First-principles data

crystal; symmetry; method; density [g/cm³]; energy above competing phases [meV/atom]; cohesive energy [eV/atom]; states at Fermi level [per eV per atom]
LaRu4B4; P42/nmc; r2SCAN; 9.01; 96; 6.43; 0.61
Lu3Cu3Ga8; Immm; r2SCAN; 9.06; 1; 3.86; 0.28